Computed values

r2SCAN+rVV10 run on Rb3MnNp2Te6 [C2/m, #12] finished: theoretical bandgap energy = 0.00 eV
r2SCAN+rVV10 run on RbY3Ag2Te6 [C2/m] finished: mean net atomic charge of Rb from Bader analysis = 0.78 e, mean net atomic charge of Ag from Bader analysis = 0.07 e, mean net atomic charge of Y from Bader analysis = 1.86 e, mean net atomic charge of Te from Bader analysis = -1.08 e
r2SCAN run on YbCoGa5 [P4/mmm, #123] finished: bulk modulus B = 92 GPa
r2SCAN run on K2AgS8O26 [P-1] finished: mean Bader atomic volume of potassium = 20.2 Å³, mean Bader atomic volume of silver = 18.6 Å³, mean Bader atomic volume of sulfur = 4.1 Å³, mean Bader atomic volume of oxygen = 16.8 Å³
r2SCAN run on Cu2Al2SeS3 [C2, #5] finished: me* = 0.28 m0
r2SCAN+rVV10 run on BaCdGeSe4 [Ama2] finished: mh* (∥ b) = 0.63 m0, hole mass along the a-axis = 1.2 m0, effective mass of holes in the c direction = 1.3 m0
r2SCAN run on GdRuO3 perovskite finished: Gd 5d orbital occupancy per atom = 1.2, VBM-referenced center of mass of the occupied Gd 5d partial DOS = -5.09 eV, Gd 4f orbital occupancy per atom = 7.1, VBM-referenced center of mass of the occupied Gd 4f partial DOS = -4.25 eV, Ru 4d orbital occupancy per atom = 6.3, VBM-referenced center of mass of the occupied Ru 4d partial DOS = -2.75 eV
r2SCAN+U run on Zn2CoPoO6 [C2/c] finished: average on-site plus induced spin moment μs per Co = 3 μ_B
HSE06 run on La3AsO7 [Cmcm, #63] finished: theoretical minimum direct band gap = 4.20 eV, theoretical band gap including spin-orbit coupling = 4.09 eV
r2SCAN run on BiAm3O3 [C2/m, #12] finished: plasma energy = 2.17 eV, rms electron group velocity at EF = 2.48 ×10⁵ m/s, figure of merit ρ0λ = 45.3 ×10⁻¹⁶ Ω m², ωp,min = 0.69 eV, plasma frequency along the direction where it is highest = 3.61 eV, figure of merit ρλ along the optimal transport axis = 22.0 ×10⁻¹⁶ Ω m²
r2SCAN run on La3Ir3Ga8 [Immm, #71] finished: formation enthalpy = -0.71 eV atom⁻¹
r2SCAN+U shifted to the HSE06 gap run on manganese(IV) selenite [P2_1/c, #14] finished: direct absorption onset at α = 1 μm⁻¹ = 3.33 eV, theoretical onset–gap separation (E_onset − E_gap) = 0.30 eV, direct absorption onset at α = 10 μm⁻¹ = 3.76 eV, absorption coefficient at 589 nm from direct transitions = 0.00 per μm, photovoltaic efficiency limit of a 0.5 μm film from direct optical transitions = 2.1 %
r2SCAN run on Pd3Cu3B [Fd-3m] (remark: metallic, and in good metals electrons carry most of the heat) finished: B/G = 3.20, longitudinal sound velocity = 5.12 km/s, transverse elastic wave velocity vt = 2.41 km/s, average speed of sound = 2.71 km/s, θD = 349 K, κph,min = 1.0 W/mK
r2SCAN run on CaPdZn [P-62m, #189] finished: principal EFG component Vzz at the Ca site = -1.08 ×10²¹ V/m², calcium electric field gradient (EFG) asymmetry parameter = 0.26, unsigned quadrupole coupling constant (QCC) of Ca = 1.07 MHz, frequency of the uppermost Ca NQR line = 0.227 MHz, principal EFG component Vzz at the Zn site = -1.85 ×10²¹ V/m², zinc electric field gradient (EFG) asymmetry parameter = 0.90
r2SCAN run on Hf3PdPt12 [P4/mmm, #123] finished: free-carrier plasma energy without interband screening = 3.64 eV, lowest bare plasma energy over all polarisations = 2.30 eV, solar-weighted absorptance of an optically thick sample = 41 %, daylight transmittance of a 10 nm film = 14 %, bandwidth of hyperbolic dispersion = 0.00 eV, interband ε2 averaged over 800–2500 nm = 33
r2SCAN run on Cr3Ga [Pm-3n, #223] finished: absorption cross section per unit volume of a small sphere in water from 400 to 700 nm = 11 μm²/μm³, absorption cross section per unit volume of a small sphere in water from 700 to 1350 nm = 4.7 μm²/μm³
r2SCAN+rVV10 shifted to the HSE06 gap run on SrEuH2I2 [P4mm] finished: refractive index n (λ → ∞) = 2.00, high-frequency dielectric constant ε∞ = 4.01, n at 589 nm = 2.07, zero-frequency electronic birefringence Δn(0) = 0.019, Δn at 589 nm = 0.019, reciprocal dispersive power = 18
r2SCAN run on La3Sc2S7 [C2/m] finished: bulk resistivity times mean free path along the axis where the product is largest = 423 ×10⁻¹⁶ Ω m²
r2SCAN with spin–orbit coupling run on C15H16INO3 [P21] finished: spin splitting of the valence band = 15 meV, linear spin-splitting coefficient for holes = 0.08 eV Å, CB spin splitting = 2 meV
r2SCAN run on LaRuGa2 [Pnma, #62] finished: unsigned quadrupole coupling constant (QCC) of Ru = 63.3 MHz, frequency of the uppermost Ru NQR line = 18.5 MHz, principal EFG component Vzz at the Ga site = 9.65 ×10²¹ V/m², gallium electric field gradient (EFG) asymmetry parameter = 0.42, unsigned quadrupole coupling constant (QCC) of Ga = 39.9 MHz, frequency of the uppermost Ga NQR line = 20.5 MHz
r2SCAN+rVV10 run on Na2CaOsCl8 [P2/m] finished: effective mass of holes in a direction inclined at 17° to [10−1] = 23 m0, effective mass of holes in a direction inclined at 15° to [101] = 45 m0
r2SCAN run on ReGaGe [I4mm, #107] finished: unsigned quadrupole coupling constant (QCC) of Ga = 18.6 MHz, frequency of the uppermost Ga NQR line = 9.31 MHz, principal EFG component Vzz at the Ge site = -0.94 ×10²¹ V/m², germanium electric field gradient (EFG) asymmetry parameter = 0.00, unsigned quadrupole coupling constant (QCC) of Ge = 4.47 MHz, frequency of the uppermost Ge NQR line = 0.745 MHz
r2SCAN+rVV10 run on antimony(III) oxyfluoride [P2_1/c, #14] finished: Sb 5s orbital occupancy per atom = 1.6, VBM-referenced center of mass of the occupied Sb 5s partial DOS = -5.94 eV, Sb 5p orbital occupancy per atom = 1.4, VBM-referenced center of mass of the occupied Sb 5p partial DOS = -3.84 eV, O 2p orbital occupancy per atom = 5.0, VBM-referenced center of mass of the occupied O 2p partial DOS = -3.50 eV
r2SCAN shifted to the HSE06 gap with spin–orbit coupling run on Bi6WO12 [R-3, #148] finished: refractive index n (λ → ∞) = 2.46, high-frequency dielectric constant ε∞ = 6.06, n at 589 nm = 2.61, zero-frequency electronic birefringence Δn(0) = 0.010, Δn at 589 nm = 0.023, reciprocal dispersive power = 12